First-principles data

Within DD-PBE0 on HSE06 geometries, a substitutional Ti impurity at the Hf site neighboring a substitutional Al impurity at the Hf site in ordered Hf₀.₅Zr₀.₅O₂ in Pc (polar orthorhombic phase, Hf and Zr in alternate (001) planes, charge -2, spin 1/2, about C1 symmetry, nucleus: O with 1 Ti at 2.07 Å, 1 Zr at 2.10 Å and 1 Hf at 2.13 Å, 2.07 Å from the atom with the most spin) is found to have an isotropic ¹⁷O hyperfine coupling a of 3.92 MHz, an axial ¹⁷O hyperfine coupling b (A∥ = a + 2b) of -2.11 MHz, a quadrupole coupling eQVzz/h of ¹⁷O of 1.84 MHz and a net spin on the atom (in its Voronoi cell) of 0.017 electrons.
Nb on Hf's site next to Sc on Hf's site in monoclinic HfO2 in P21/c (charge -1, spin 1/2, about C1 symmetry, nucleus: O with 3 Hf at 2.15 to 2.26 Å and 1 Nb at 2.17 Å, 2.17 Å from the atom with the most spin) was studied in DD-PBE0 on HSE06 geometries, where its isotropic ¹⁷O hyperfine coupling a equals 1.50 MHz, its axial ¹⁷O hyperfine coupling b (A∥ = a + 2b) equals -3.89 MHz, its quadrupole coupling eQVzz/h of ¹⁷O equals -1.09 MHz and its net spin on the atom (in its Voronoi cell) equals 0.035 electrons.
Within DD-PBE0 on HSE06 geometries, a substitutional Si impurity at the Al site neighboring a substitutional Ge impurity at the Al site in α-Al₂O₃ in R-3c (charge +1, spin 1/2, about C1 symmetry, nucleus: O with 3 Al at 1.85 to 1.95 Å and 1 Ge at 2.14 Å, 2.14 Å from the atom with the most spin) (remark: this charge is never the stable one) is found to have an isotropic ¹⁷O hyperfine coupling a of -66.0 MHz, an axial ¹⁷O hyperfine coupling b (A∥ = a + 2b) of -11.9 MHz, a quadrupole coupling eQVzz/h of ¹⁷O of 2.20 MHz and a net spin on the atom (in its Voronoi cell) of 0.072 electrons.
A missing Mg atom neighboring a substitutional Ga impurity at the Mg site in B1 MgO (charge 0, spin 1/2, about Cs symmetry, nucleus: O with 5 Mg at 2.00 to 2.06 Å, 3.05 Å from the atom with the most spin, mean of 2 alike) was studied in r2SCAN on HSE06 geometries (remark: HSE06, which gave the structure, may spread the hole too far; in a test radical the isotropic part was over 25% off the all-electron value), where its isotropic ¹⁷O hyperfine coupling a equals -6.81 MHz and its axial ¹⁷O hyperfine coupling b (A∥ = a + 2b) equals -9.31 MHz.